## Bi4O4TeSe (Cmmm)
SevenNet-l3i5 (machine-learned potential) results
E_form: -0.9 eV/atom